Crystal & Symmetry & Case & Method & Remark & E$_{form}$ [eV] \\
\hline
Cd2BiAsO6 & Cmc21 & neutral Bi-on-Cd antisite, 40-atom cell, from the pure elements & r2SCAN & - & 1.91 \\
Ge$_2$Si$_5$ & Cm, monoclinic & neutral germanium vacancy (site 1 of 4), supercell size: 42 atoms, chemical potential limit: Si-rich & vdW-DF-cx & doubtful: it includes the strain energy of another functional's geometry & 2.41 \\
La$_3$RhAg$_2$In$_3$ intermetallic & P31m, trigonal & neutral lanthanum vacancy, 27-atom supercell, referenced to the pure elements & HSE06 & doubtful: it includes the strain energy of another functional's geometry & 2.81 \\
MgPd$_4$In$_3$ intermetallic & I4/mmm, tetragonal & neutral magnesium vacancy, 32-atom supercell, referenced to the pure elements & MACE-MPA-0 (machine-learned potential) & - & 1.96 \\
CuAsO$_2$ & - & neutral oxygen vacancy in a sheet, 32-atom supercell, referenced to the pure elements & MACE-MPA-0+D3(BJ) (machine-learned potential) & - & 3.22 \\
V$_3$W$_5$ intermetallic & P4/mmm, tetragonal & neutral vanadium vacancy (site 1 of 2), supercell size: 32 atoms, chemical potential limit: V-rich & PET-OMat-S (machine-learned potential) & - & 4.00 \\
Ca$_8$N$_4$Se & I-4m2, tetragonal & neutral interstitial selenium, 26-atom supercell, referenced to the pure elements & LDA & doubtful: it includes the strain energy of another functional's geometry & -3.71 \\
Sr$_2$ScPd$_7$P$_3$ (strontium scandium palladium phosphide) & I-4m2, tetragonal & neutral phosphorus vacancy (5-fold site), 26-atom supercell, referenced to the pure elements & r2SCAN & - & 2.54 \\
V$_5$Co intermetallic & Cmmm, orthorhombic & neutral carbon interstitial, supercell size: 36 atoms, chemical potential limit: Co-rich & r2SCAN+rVV10 & - & -0.82 \\
D019 Co$_3$Pt & - & neutral cobalt vacancy, supercell size: 24 atoms, chemical potential limit: Pt-rich & PBEsol & - & 1.85 \\
ordered In$_{0.375}$Al$_{0.625}$N & Cm, monoclinic & neutral nitrogen vacancy (site 1 of 8), 48-atom supercell, referenced to the pure elements & r2SCAN+D3(BJ) & - & 3.42 \\
ordered Ta$_{1.25}$Nb$_{0.75}$C & Cm, monoclinic & neutral niobium vacancy (site 1 of 3), 36-atom supercell, referenced to the pure elements & r2SCAN & - & 4.97 \\